First-principles data

amorphous InGaZnO4 of low density (4.75 g/cm³), O atom (bonded to 1 In, 2 Ga and 1 Zn at 1.91 to 2.25 Å), defect-free, quenched sample 7
functional: r2SCAN with semicore states
remark: such values missed their lab check; a learned potential made the glass
C_Q(¹⁷O): -3.42 MHz